Computed values

Task: estimate the PET-OMAD-S (machine-learned potential) result for CaPd2Sb (space group R-3m).
Answer: lowest optical-branch frequency at the BZ center (negative for an imaginary mode) 58.95 1/cm

Q: What does DFT-r2SCAN give for Mo2RhAg (space group Pmmm, orthorhombic)?
A: The density is 10.96 g/cm³, the mean distance to the closest neighbouring atom is 2.635 angstrom, the a-axis length is 2.718 angstrom, the lattice constant b is 4.119 angstrom, the length of lattice vector c is 5.450 angstrom and the mean distance between the silver site and the 12 closest atoms is 2.815 angstrom.

Q: What does DFT-HSE06 give for Mg6NiPtPd4 (space group I4/mmm, tetragonal) (uniaxially strained by -0.8% along [001])?
A: The density of electronic states g(E) within roughly 0.4 eV on either side of the Fermi level is 0.246 states/eV per atom, the energy relative to the unstrained structure is 0.309 meV per atom and the uniaxial normal stress (compression negative) is -0.644 GPa.

Q: What does rVV10 give for Bi2STeBr2 (space group P3m1)?
A: The K0 is 26 GPa.